DFT results

| Crystal | Symmetry | System | measured | Functional | Remark | Electron affinity [eV] |
|---|---|---|---|---|---|---|
| Sb2Se2Te | R-3m | sheet, 2 layers | - | r²SCAN+rVV10 | - | 4.59 |
| Ge5SiAsP5 | Cm | sheet, 2 layers | - | HSE06@PBE | doubtful | 3.98 |
| delafossite CuInO2 | R-3m | (11-20)-oriented surface, slab thickness = 9.9 Å | - | r²SCANh | - | 3.72 |
| brookite (TiO2) | - | (0 1 0)-oriented surface, slab thickness = 13.9 Å | TiO2 (phase not stated): electron affinity 4.1 eV (from conduction band minimum versus vacuum) | DFT-HSE06 | - | 5.08 |
| LiOH | P4/nmm | two-dimensional structure, 1L nanosheet | - | HSE06@PBE | - | 0.95 |
| r-BN | - | two-dimensional structure, 1L nanosheet | BN (cubic, F-43m): electron affinity -0.3 eV | HSE06@PBE | - | 0.98 |
| In6TeSSe4 | Cm | two-dimensional structure, 1L nanosheet | - | DFT (LDA) | doubtful | 4.53 |
| GaAlO3 | R3m | two-dimensional structure, 1L nanosheet | - | PBE+D3 | doubtful | 6.86 |